DFT results

| formula | system | method | remark | result |
|---|---|---|---|---|
| amorphous Ga-Zn oxide (Ga:Zn = 2:1) | Ga atom (bonded to 4 O and 1 H; to 5 O without the defect; 1.90 Å from the defect) at an O vacancy holding one H (charge -1; as H on metal; the missing O was bonded to 2 Ga and 2 Zn; nearest metals Ga at 1.6 Å, Ga at 2.1 Å, Zn at 2.4 Å, Zn at 3.3 Å and Zn at 3.4 Å) | HSE06 on r2SCAN geometries | such values missed their lab check; a learned potential made the glass; metals trap two of the electrons; includes a lasting rearrangement of the glass | ⁷¹Ga quadrupolar coupling constant C_Q -24.1 MHz |
| amorphous In-Ga-Zn-O (In:Ga:Zn = 2:3:1) | Ga atom (bonded to 4 O and 1 H; to 5 O without the defect; 1.85 Å from the defect) at interstitial H (charge -1; as H on metal; nearest metals In at 1.8 Å, Ga at 1.9 Å, In at 2.5 Å, Zn at 2.6 Å and In at 3.2 Å) | r2SCAN meta-GGA | such values missed their lab check; a learned potential made the glass; usually not the lowest form at this charge | ⁷¹Ga quadrupolar coupling constant C_Q 27.3 MHz; asymmetry parameter of the nuclear quadrupole interaction 0.10 |
| amorphous In-Ga-Zn-O (In:Ga:Zn = 1:3:6) | Ga atom (bonded to 4 O; 3.55 Å from the defect) at an O vacancy (charge 0; the missing O was bonded to 2 Ga and 1 Zn; nearest metals Ga at 1.5 Å, Ga at 1.6 Å, Zn at 2.4 Å, Ga at 3.3 Å and Zn at 3.5 Å) | r2SCAN meta-GGA | such values missed their lab check; a learned potential made the glass | ⁷¹Ga quadrupolar coupling constant C_Q 17.7 MHz; asymmetry parameter of the nuclear quadrupole interaction 0.60 |
| non-crystalline In-Ga oxide of metal composition In:Ga = 1:1 | Ga atom (bonded to 5 O at 1.88 to 2.06 Å), no defects, quench #8 | r2SCAN with semicore states | such values missed their lab check; a learned potential made the glass; the sign means little, as η is near 1 | ⁷¹Ga quadrupolar coupling constant C_Q -17.5 MHz |
| non-crystalline Ga-Zn oxide of metal composition Ga:Zn = 5:1 | Ga atom (bonded to 5 O at 1.86 to 2.04 Å) (the lower in coupling of 2 such), no defects, quench #8 | r2SCAN with semicore states | such values missed their lab check; a learned potential made the glass; the sign means little, as η is near 1 | ⁷¹Ga quadrupolar coupling constant C_Q -18.0 MHz |
| amorphous In-Ga-Zn-O (In:Ga:Zn = 1:4:1) | Ga atom (bonded to 4 O; to 5 O without the defect; 2.50 Å from the defect) at interstitial H (charge -1; as a hydroxyl; nearest metals Ga at 2.5 Å, Ga at 2.5 Å, Ga at 2.7 Å, Ga at 2.9 Å and Zn at 2.9 Å) | LAK on r2SCAN geometries | such values missed their lab check; a learned potential made the glass; metals trap two of the electrons, and in HSE06 such forms are almost never as stable as charge +1; includes a lasting rearrangement of the glass | ⁷¹Ga quadrupolar coupling constant C_Q -21.7 MHz |
| amorphous-phase Ga2O3 | Ga atom (bonded to 4 O; 3.01 Å from the defect) at an O vacancy holding one H (charge +1; as H on metal; the missing O was bonded to 3 Ga; nearest metals Ga at 1.7 Å, Ga at 1.9 Å, Ga at 2.3 Å, Ga at 3.0 Å and Ga at 3.7 Å) | LAK on r2SCAN geometries | such values missed their lab check; a learned potential made the glass | ⁷¹Ga quadrupolar coupling constant C_Q 14.7 MHz |
| non-crystalline In-Ga oxide of metal composition In:Ga = 1:5 | Ga atom (bonded to 4 O at 1.80 to 1.87 Å), no defects, quench #5 | r2SCAN with semicore states | such values missed their lab check; a learned potential made the glass | ⁷¹Ga quadrupolar coupling constant C_Q -13.6 MHz |
| non-crystalline In-Ga oxide of metal composition In:Ga = 1:2 | Ga atom (neighbours O at 1.83, 1.91 and 2.02 Å; H at 1.55 Å; nearest metal Ga at 2.92 Å; 1.55 Å from the defect) at an O vacancy holding two H (charge 0; as two H on metals; the missing O was bonded to 3 Ga; nearest metals Ga at 1.9 Å, Ga at 2.3 Å, Ga at 2.7 Å, Ga at 3.0 Å and Ga at 3.3 Å) | r2SCAN meta-GGA | such values missed their lab check; a learned potential made the glass; includes a lasting rearrangement of the glass | ⁷¹Ga quadrupolar coupling constant C_Q -37.9 MHz; asymmetry parameter of the nuclear quadrupole interaction 0.59 |
| amorphous In-Ga-Zn oxide (In:Ga:Zn = 5:1:3) | Ga atom (bonded to 5 O; 2.37 Å from the defect) at interstitial H (charge -1; as H on metal; nearest metals Zn at 1.7 Å, Zn at 1.9 Å, In at 2.3 Å, Ga at 2.4 Å and Zn at 3.1 Å) | HSE06 on r2SCAN geometries | such values missed their lab check; a learned potential made the glass; usually not the lowest form at this charge | ⁷¹Ga quadrupolar coupling constant C_Q 21.9 MHz |
| amorphous In-Ga-Zn oxide (In:Ga:Zn = 1:3:2) | Ga atom (bonded to 4 O at 1.78 to 1.88 Å), defect-free, quenched sample 8 | r2SCAN with semicore states | such values missed their lab check; a learned potential made the glass | ⁷¹Ga quadrupolar coupling constant C_Q -20.0 MHz |
| amorphous Ga-Zn oxide (Ga:Zn = 1:1) | Ga atom (with a share of the trapped electrons; neighbours O at 1.85, 1.87 and 1.94 Å; nearest metal Ga at 2.59 Å; 3.73 Å from the defect) at interstitial H (charge -1; as a hydroxyl; nearest metals Zn at 2.2 Å, Zn at 2.4 Å, Ga at 2.5 Å, Ga at 3.0 Å and Ga at 3.0 Å) | r2SCAN meta-GGA | such values missed their lab check; a learned potential made the glass; metals trap two of the electrons; includes a lasting rearrangement of the glass; the sign means little, as η is near 1 | ⁷¹Ga quadrupolar coupling constant C_Q 13.5 MHz; asymmetry parameter of the nuclear quadrupole interaction 0.87 |
| reduced-density amorphous InGaZnO4 (ρ = 4.75 g cm⁻³) | Ga atom (bonded to 4 O; to 5 O without the defect; 2.52 Å from the defect) at an O vacancy (charge +2; the missing O was bonded to 2 Ga and 2 Zn; nearest metals Ga at 1.7 Å, Zn at 2.1 Å, Ga at 2.5 Å, Zn at 2.7 Å and Ga at 3.1 Å) | r2SCAN meta-GGA | such values missed their lab check; a learned potential made the glass; includes a lasting rearrangement of the glass | ⁷¹Ga quadrupolar coupling constant C_Q -8.3 MHz; asymmetry parameter of the nuclear quadrupole interaction 0.86 |
| amorphous In-Ga oxide (In:Ga = 2:1) | Ga atom (bonded to 4 O; 3.74 Å from the defect) at an O vacancy (charge +2; the missing O was bonded to 3 In; nearest metals In at 1.8 Å, In at 2.1 Å, In at 2.5 Å, In at 3.3 Å and Ga at 3.3 Å) | LAK on r2SCAN geometries | such values missed their lab check; a learned potential made the glass; includes a lasting rearrangement of the glass | ⁷¹Ga quadrupolar coupling constant C_Q -7.8 MHz |
| amorphous In-Ga-Zn-O (In:Ga:Zn = 1:1:2) | Ga atom (bonded to 4 O; 3.33 Å from the defect) at an O vacancy (charge 0; the missing O was bonded to 1 Ga and 2 Zn; nearest metals Zn at 1.6 Å, Ga at 1.6 Å, Zn at 2.1 Å, Zn at 3.3 Å and Ga at 3.3 Å) | LAK on r2SCAN geometries | such values missed their lab check; a learned potential made the glass; includes a lasting rearrangement of the glass; the sign means little, as η is near 1 | ⁷¹Ga quadrupolar coupling constant C_Q 7.0 MHz |
| non-crystalline Ga-Zn oxide of metal composition Ga:Zn = 1:2 | Ga atom (bonded to 4 O; 3.52 Å from the defect) at an O vacancy with one H 4.0 Å away (charge -1; as H on metal; the missing O was bonded to 1 Ga and 2 Zn; the metals nearest to the vacant site are Zn at 1.4 Å, Zn at 1.7 Å, Ga at 2.1 Å, Ga at 3.1 Å and Zn at 3.2 Å) | LAK on r2SCAN geometries | such values missed their lab check; a learned potential made the glass; metals trap two of the electrons, and in HSE06 such forms are almost never as stable as charge +1 | ⁷¹Ga quadrupolar coupling constant C_Q 14.6 MHz |